Simulation summary

monoclinic C4H10ClNO3 (P21)
functional: r²SCAN+rVV10
shear elastic modulus: 4.1 GPa
elastic modulus: 11.2 GPa
Poisson ratio (ν): 0.38
mass per unit volume: 1.38 g cm⁻³
modulus of hydrostatic compression: 15.0 GPa
Ranganathan–Ostoja-Starzewski anisotropy index: 1.7

Mg6IrBi2 (Immm)
functional: r²SCAN+rVV10
N(EF): 0.30 per eV per atom